compound; symmetry; system; theory; remark; result
gaseous SiH3Me; -; name: methylsilane; binary-encounter-Bethe (BEB) theory on G0W0 levels//ωB97X-D3(BJ); this method missed its lab check; peak electron-impact total ionization cross section (TICS) 7.76 Å²
HCO on Br/Mo(110) at an Br precoverage of 6.2 atoms/nm²; -; in-plane cell area 1.12 nm²; r2SCAN+rVV10//rev-vdW-DF2; the same calculation in rev-vdW-DF2 missed its lab check on clean surfaces; "formation energy w.r.t. CH₄(g) + H₂O(g) + H₂(g) 0.57 eV; change in E_ads with respect to the pristine surface (positive = less strongly bound) 0.32 eV"
cubic BAs; F-43m; Bi on B's site, in its lowest form at each charge; HSEsol; not checked against measurements; elastic dipole P at charge +1, Fermi level at the valence band maximum, with Pij = P δij (positive for expansion of the host) 26.0 eV
CaMgSi₂O₆ glass; -; reaction Si-O + HF → Si-F + H-O of one molecule with one Si-O bond, at one 1.6 Å bond between the attacked Si (bonded to 4 O) and the leaving O (bonded to 1 Si and 2 Ca, at 94° and 134° to the bond), selected for its low transition state; r2SCAN+rVV10; "not checked against measurements; a learned potential made the glass; other bonds change too; the search is unsure in glasses with a metal"; pre-reaction complex (PRC) formation energy from the free gas molecule and the empty glass host -0.99 eV
SiH₃SiH₂ on silicon-terminated CoSi₂(111) with a pre-existing N,N′-diisopropylacetamidinate (iPr-amd) coverage of 1.3 per nm²; -; 1.49 nm² cell, iPr-amd: N,N'-diisopropylacetamidinate; optB88-vdW//rev-vdW-DF2; "the same calculation in rev-vdW-DF2 missed its lab check on clean surfaces; a bond is so stretched that an adsorbate may be little more than its pieces; the clean surface was searched harder than the layer; the clean surface's cell may differ in width"; change in E_ads with respect to the pristine surface (positive = less strongly bound) 0.34 eV
Co interstitial in a-AlN; -; charge state q = +1, lowest-energy site per supercell, averaged over supercells; r2SCAN; a learned potential made the glass; "QTAIM charge of Co 0.35 e; total spin moment M_tot 2 μ_B"
oxygen interstitial defect in amorphous In-Ga-Zn oxide of metal composition In:Ga:Zn = 1:3:6; -; -; HSE06 (relaxed in HSE06); "a learned potential made the glass; not checked against measurements, and a related check on crystals missed"; "σ of ε(0/-2) over sites 0.14 eV; σ of ε(0/-1) over sites 0.29 eV; standard deviation over sites of the (0/-1) transition level above the valence band maximum 0.30 eV"
the reaction AlH3(N(CH3)3)* → AlH2(N(CH3)3)* + H* on Al-terminated γ-TiAl(110) precovered with 7.3 Br per nm²; -; 1.37 nm² cell; rev-vdW-DF2; "this method missed its lab check on clean surfaces' barriers; the layer has a lower arrangement that the search missed; the surface itself rearranges; counts from the reactant's rearranged layer; the top may be too high, as its layer is in a higher form than the reactant's; may include a further rebuilding of the surface; it binds differently on the clean surface"; change in transition-state energy from the clean surface, with both energies relative to the gas -0.08 eV
ordered Hf₀.₅Zr₀.₅O₂; Pc; pair made of La substituting for Zr and W substituting for Hf, polar orthorhombic phase, Hf and Zr in alternate (001) planes, charge -2, spin 3/2, about C1 symmetry, nucleus: Zr with 7 O at 2.05 to 2.22 Å, 3.48 Å from the atom with the most spin; PBEsol on HSE06 geometries; not checked against measurements; ⁹¹Zr quadrupole coupling constant CQ 30.3 MHz
amorphous SiO₂ with 4.1 OH/nm²; -; "reaction O-H* + (O)2InMe* → (O)3In* + CH4 (later ligand exchange; following O-H* + InMe3 → O-InMe2* + CH4 and then O-H* + O-InMe2* → (O)2InMe* + CH4; the grafted In is bonded to two O of the surface), A = 1.45 nm² per surface cell"; RPBE//r2SCAN+rVV10; "r2SCAN+rVV10 missed its lab check on barriers; may be largely strain; one patch of a glass that a learned potential made"; kinetic barrier, largest minimum-to-TS energy rise 1.72 eV
GaSb; -; interstitial Al, charge +1, defect conc. 1E20 cm-3, w/o free-carrier scattering; r2SCAN + T-matrix and Boltzmann transport; "this method missed its lab check on dopants that give free carriers; the defect's scattering is probably a little low"; phonon thermal conductivity at 300 K including only the defect's force-constant perturbation and not its mass 21.6 W/mK
amorphous In-Ga mixed oxide with a molar In-to-Ga ratio of 2:1; -; "O atom (neighbours Ga at 1.84 Å (which has 4 O), In at 2.08 Å (5 O), In at 2.19 Å (5 O); 2.13 Å from the defect) at an O vacancy (charge +2; the missing O was bonded to 2 In and 1 Ga; nearest metals Ga at 2.0 Å, In at 2.3 Å, In at 2.6 Å, Ga at 2.9 Å and Ga at 3.7 Å)"; LAK on r2SCAN geometries; "such values missed their lab check; a learned potential made the glass"; "¹⁷O quadrupole coupling C_Q (eQV_zz/h) 5.75 MHz; EFG tensor asymmetry 0.07"
MgO; -; pair made of Al substituting for Mg and Ti substituting for Mg, charge 0, spin 3/2, about C2v symmetry, nucleus: Ti with 6 O at 2.23 to 2.24 Å, part of the defect and with the most spin; r2SCAN on HSE06 geometries; "transition-metal guests' couplings missed their lab check; the orbital term is left out, and may be large; in a test radical the isotropic part was over 25% off the all-electron value"; A_dip(⁴⁷Ti) (A∥ = A_iso + 2A_dip) -1.30 MHz
the aqueous cleavage of the Ga-N bond of GaCl2(H2O)-NHGa(OH)2(H2O) (a cluster model of GaN) by water; -; 3 further explicit waters, in pure water, hydrolysis; ωB97M-V/SMD//B3LYP-D4; "this method missed its lab check; the metal has fewer neighbors than in many solids, so may react far more easily than its film; the metal may hold too few waters; ωB97M-V's barriers on metals are below measured ones; forms with a further bridge, which can be much lower, were left out"; "Gibbs free energy barrier at 25 °C (largest rise from the reactants or any preceding minimum) 51.8 kJ/mol; log10 of the pseudo-first-order Eyring rate constant per bond in s⁻¹ at 25 °C in pure water 3.7"
exchange reaction YCl₃(g) + Al(C₂H₅)₃(g) → Y(C₂H₅)Cl₂(g) + Al(C₂H₅)₂Cl(g); -; -; ωB97X-D3(BJ); -; "ΔS of reaction at 1 bar and 298 K 14.2 J/(mol K); zero-point energy correction to the reaction enthalpy -1.9 kJ/mol"
atomic nitrogen on clean a-HfO₂; -; surface concentration 0.84E14 cm-2; r2SCAN+rVV10; "one small patch, and a learned potential made the glass; a bond of the surface opens"; "shortest N-Hf bond length between adsorbate and surface 2.20 Å; shortest N-O bond length between adsorbate and surface 1.35 Å"